Calculated properties

crystal & space group & system & method & ionization potential [eV] \\
\hline
HfTiS$_2$Se$_2$ & No. 12 & free-standing 2D crystal, 4 layers & HSE06+D3 & 6.02 \\
(11$\bar{2}$0)-oriented Hg$_2$ZnSTe$_2$ surface & No. 156 & 6.5 Å film & TASK & 5.44 \\
(001)-oriented InGa$_2$AlS$_6$ surface & No. 15 & 12.4 Å film & DFT (LDA) & 6.33 \\
KLiS & P4/nmm & (100) surface, 12.8 Å film & DFT-r2SCAN & 4.21 \\
Sr2Ag2ZrS5 & C2/m & (010) surface, 3.9 Å film & DFT (LDA) & 5.98 \\
(11$\bar{2}$0)-oriented In$_2$Ga$_2$N$_3$As surface & No. 160 & 8.9 Å film & mBEEF & 4.97 \\
(010)-oriented Cd$_3$Zn$_2$SeTe$_4$ surface & No. 44 & 4.4 Å film & DFT-r2SCAN & 5.49 \\
InGaNAs & Pmc21 & (110) surface, 9.9 Å film & DFT-PBEsol & 5.16 \\
(001)-oriented KCl$_2$ surface & No. 12 & 8.8 Å film & DFT-HSE06 & 7.96 \\
TaMoReSe$_6$ & No. 8 & free-standing 2D crystal, 1 layer & HSE06+D3 & 5.52 \\
(010)-oriented Ag$_2$Au$_2$AsF surface & No. 43 & 3.6 Å film & DFT-HSE06 & 5.22 \\
(101)-oriented AgBiF$_4$ surface & No. 123 & 6.5 Å film & DFT-r2SCAN & 6.30 \\